DFT results

Within harmonic transition-state theory on optB88-vdW//rev-vdW-DF2, loss of one H from SiH3OC(CH3)(CHC(CH3)(O))* to form SiH2OC(CH3)(CHC(CH3)(O))* and H* on molybdenum (110) (remark: the same calculation in rev-vdW-DF2 missed its lab check on barriers; it probably has a faster way to split) is found to have a lg(k_rev/s⁻¹) at 300 °C, site-normalised, unit coverages of 9.4 and a log10 of the reaction probability per gas-surface collision at 300 °C of 0.0.

the reaction MoCp(NH)* → Mo(NH)* + (Cp)* on Mo/N-terminated β-Mo2N(001) was studied in harmonic transition-state theory on optB88-vdW//rev-vdW-DF2 (remark: the same calculation in rev-vdW-DF2 missed its lab check on barriers; the program warned about an electronic state; the saddle has no imaginary mode on a rigid slab; close to its periodic image, so may depend on the cell's size; a much lower path may exist; DFT didn't follow the whole path), where its lg(k_rev/s⁻¹) at 300 °C, site-normalised, unit coverages equals 7.9.

Within harmonic transition-state theory on r²SCAN+rVV10//rev-vdW-DF2, Nb(CH2)(CH3)2Cl2* → Nb(CH3)2Cl2* + CH2* on Si-terminated NbSi2(10-12) (remark: the same calculation in rev-vdW-DF2 missed its lab check on barriers; the surface itself rearranges; the barrier may be far too high, as the path may not begin at the reactant's lowest pose) is found to have a lg(k_rev/s⁻¹) at 300 °C, site-normalised, unit coverages of -5.0.

Within harmonic transition-state theory on r²SCAN+rVV10//rev-vdW-DF2, the reaction CCCC* → CCC* + C* on Al/Sc-terminated Al3Sc(111) (remark: the same calculation in rev-vdW-DF2 missed its lab check on barriers; an adsorbed atom has sunk below the surface) is found to have a lg(k_rev/s⁻¹) at 300 °C, site-normalised, unit coverages of -3.5.